First-principles data

According to r²SCAN+rVV10, the (001) surface of Sr2CoO3 (Immm) has an E_surf of 0.8 J m⁻². According to r²SCAN, ZnAl4As4S (R3m) has a volume per atom of 22 Å³/atom. At the PBEsol level, La4SnBi2 (I-42d) shows a mass per unit volume of 7.92 g/cm^3, a formation energy with respect to competing phases of 7 meV atom⁻¹ and a D(E_F) of 1.15 per eV per atom. According to r²SCAN, monoclinic Rb2DyP5O15(10-1) (Cc, monoclinic) (remark: perhaps lowered by a distortion) has an E_surf of 0.7 J m⁻². At the r²SCAN level, monoclinic AgAuO2 (C2/m, monoclinic) shows an incompressibility of 60 GPa. At the r²SCAN+rVV10 level, wurtz-stannite Ag2HgGeS4 (Pmn21) shows a rigidity modulus of 14 GPa and a modulus of elasticity in tension of 39 GPa. At the r²SCAN level, tetragonal Cd3BeSe4 (I-42m, tetragonal) shows a theoretical min. direct gap of 1.58 eV. At the r²SCAN level, tetragonal NiBe2 (I4/mmm, tetragonal) shows a mass per unit volume of 5.01 g/cm^3, a formation energy with respect to competing phases of 33 meV atom⁻¹, an E_coh per atom of 4.40 eV atom⁻¹ and a D(E_F) of 0.29 per eV per atom. According to r²SCAN+U, rhombohedral CuV2(PO4)3 (R-3c, rhombohedral) has a rigidity modulus of 48 GPa and a modulus of elasticity in tension of 130 GPa. According to r²SCAN, orthorhombic LaMg6In6 (Immm, orthorhombic) has a line resistivity at 8 nm linewidth and 300 K (square cross-section, r2SCAN with any spin-orbit coupling correction) of 37.7 μΩ-cm, an electron Drude lifetime τ_D at T = 300 K from r2SCAN, with spin–orbit correction if any of 10.2 fs, an electrical resistivity due to phonon scattering at 77 K in the Ziman approximation, using r2SCAN with any correction for spin-orbit interaction of 5.14 μΩ-cm, a plasma frequency (r2SCAN, with any SOC correction) of 4.45 eV, a relative increase in electron-phonon resistivity with temperature at 300 K in r²SCAN (spin-orbit correction included, if any) of 0.345 % per K and a resistivity along the most resistive direction divided by that along the least resistive (r²SCAN, any spin-orbit correction included) of 1.42. According to r²SCAN, triclinic Li3Ta4O12 (P1, triclinic) has a volume per atom of 11 Å³/atom. According to PBEsol, Sr5Ge2Bi (I4/mcm) (wavelength: 633, thickness: 10) has an average 400–700 nm optical absorption per particle volume for a small spherical nanoparticle in water of 16.2 μm² per μm³, an average 700–1350 nm optical absorption per particle volume for a small spherical nanoparticle in water of 3.64 μm² per μm³ and a mean imaginary relative permittivity ε″ due to interband transitions in the 800–2500 nm range of 9.4.